Ag₂MnSbSe₄ (space group Pmn2₁, No. 31) by r2SCAN+rVV10 -> magnitude of ms(Mn) with SOC 4.08 Bohr magnetons, total spin magnetic moment with spin-orbit coupling 4.09 μB per formula unit